additional silicon atom in the amorphous NbN matrix, relaxation started from the biggest holes in the network, averaged over sites by PBEsol on r2SCAN geometries (remark: the same calculation in r2SCAN missed its lab check; a learned potential made the glass; other atoms move most in some hops; the glass settled further at some sites; single hops understate the barrier to diffusion) => minimum single-hop barrier 1.37 eV, solution energy at the saddle point of the lowest-barrier hop, relative to bulk Si 1.76 eV
additional antimony atom in the amorphous Ni55W45 matrix, relaxation started from the biggest holes in the network, averaged over sites by RPBE on r2SCAN geometries (remark: the same calculation in r2SCAN missed its lab check; a learned potential made the glass; single hops understate the barrier to diffusion) => minimum single-hop barrier 1.67 eV
additional gallium atom in the amorphous W36Si14N50 matrix, relaxation started from the biggest holes in the network, averaged over sites by PBEsol on r2SCAN geometries (remark: the same calculation in r2SCAN missed its lab check; a learned potential made the glass; the glass settled further at some sites; single hops understate the barrier to diffusion) => minimum single-hop barrier 0.95 eV, solution energy at the saddle point of the lowest-barrier hop, relative to bulk Ga 1.37 eV
additional rhenium atom in the amorphous Ni50Zr50 matrix, relaxation started from the biggest holes in the network, averaged over sites by PBEsol on r2SCAN geometries (remark: the same calculation in r2SCAN missed its lab check; a learned potential made the glass; some hops end in hardly any well; other atoms move most in some hops; single hops understate the barrier to diffusion) => minimum single-hop barrier 1.03 eV